First-principles data

* SnGe2 [P3m1]: GGA-PBEsol a 4.225 Å, cell parameter along the c axis 10.37 Å, ρ_calc 5.470 g/cm³, mean distance to the closest neighbouring atom 2.551 Å, shortest distance between tin and a neighbouring atom 2.612 Å
* ZrSn4S8Se2 [P3m1]: r²SCAN directionally averaged hole effective mass (harmonic mean) 0.593 m₀
* HfZr2Nb2N5 [Cm]: PET-MAD-S 1.6 (machine-learned potential) (remark: without LO-TO splitting) maximum zone-center phonon frequency (no LO-TO splitting) 544 cm-1
* Hf2Ti2NbN5 [I4mm]: GGA-PBEsol average volume per atom 10.5 Å3/atom